Compound & Symmetry & Theory & Result \\
\hline
orthorhombic TaFe5 & Cmmm & r²SCAN & average volume per atom 12.5 A^3/atom \\
Sr9Ni7O21 & R-3c & r²SCAN+U & calculated minimum direct band gap 1.55 eV \\
triclinic C20H26N4O6 & P-1 & r²SCAN+SOC & valence-band spin splitting Δv 0.00 meV; valence-band spin-splitting coefficient α 0.00 eV Å; CB spin splitting 0.00 meV; coefficient α of the linear-in-k spin splitting in the conduction band 0.00 eV Å \\
Ba2SrAl2Ge2 & Immm & r²SCAN & NN Al–Al separation 2.53 Å; Al–Ge nearest-neighbor distance 2.56 Å; Ba–Ge nearest-neighbor distance 3.45 Å; Sr–Al nearest-neighbor distance 3.53 Å \\
orthorhombic SrPdCu & Imma & r²SCAN & average QTAIM charge of Sr 1.26 e; average QTAIM charge of Pd -0.90 e; average QTAIM charge of Cu -0.36 e \\
tetragonal MgInSn6 & P4/mmm & r²SCAN & shear modulus G 6.4 GPa; modulus of elasticity in tension 18.5 GPa; Poisson ratio 0.44; density 6.72 g/cm^3; K 49.4 GPa; universal anisotropy index A^U 3.3 \\
orthorhombic LaRhCu2 & Pmmn & r²SCAN & single-crystal elastic constant C11 151 GPa; single-crystal elastic constant C12 79.5 GPa; single-crystal elastic constant C13 80.0 GPa; single-crystal elastic constant C22 111 GPa; single-crystal elastic constant C23 81.7 GPa; single-crystal elastic constant C33 113 GPa \\
hexagonal Zr6MoTe2 & P-62m & r²SCAN & absorption cross section per unit volume of a small sphere in water from 400 to 700 nm 13 μm²/μm³; absorption cross section per unit volume of a small sphere in water from 700 to 1350 nm 4.5 μm²/μm³ \\
orthorhombic Au2Ga & Cmc21 & r²SCAN & Au 5d orbital occupancy per atom 9.6; occupied Au 5d band centre relative to EF -5.11 eV; Ga 4s orbital occupancy per atom 1.4; occupied Ga 4s band centre relative to EF -7.02 eV; Ga 4p orbital occupancy per atom 2.4; occupied Ga 4p band centre relative to EF -4.45 eV \\
tetragonal Cs2GeI4 & I4/mmm & r²SCAN+rVV10 & hole eff. mass (ab plane) 0.092 m_e \\
full-Heusler Fe2TiGe & Fm-3m & r²SCAN+SOC & valence-band spin-orbit splitting ΔSO 0.030 eV; valence-band spin splitting Δv 0.00 meV; valence-band spin-splitting coefficient α 0.00 eV Å; CB spin splitting 0.00 meV; coefficient α of the linear-in-k spin splitting in the conduction band 0.00 eV Å \\
monoclinic Sr2GeO4 & P21/m & r²SCAN & B/G ratio 3.00; longitudinal sound velocity 4.39 km/s; S-wave velocity VS 2.11 km/s; Debye-averaged speed of sound 2.37 km/s; ΘD 281 K; minimum lattice thermal conductivity κ_min 0.76 W/m·K \\
ScMgZnGa & F-43m & r²SCAN & average QTAIM charge of Sc 1.38 e; average QTAIM charge of Mg 1.57 e; average QTAIM charge of Zn -1.24 e; average QTAIM charge of Ga -1.70 e \\
monoclinic Cd5MnCl12 & C2/m & r²SCAN+U+rVV10 & magnetization 0.13 T \\
rhombohedral Tl2Hg(SeO3)2 & R-3m & r²SCAN+SOC & r2SCAN gap with SOC 2.46 eV \\
tetragonal V2Ga3 & P4/m & r²SCAN & shear modulus G 79.4 GPa; modulus of elasticity in tension 196 GPa; Poisson ratio 0.23; density 7.22 g/cm^3; K 123 GPa; universal anisotropy index A^U 0.41 \\